Calculated properties

| Crystal | Symmetry | Functional | Atomic volume [Å³/atom] |
|---|---|---|---|
| rhombohedral ZnInSbTe | #166 | r2SCAN+rVV10 | 31.9 |
| Nb2FeCo | R-3m | r²SCAN | 14.4 |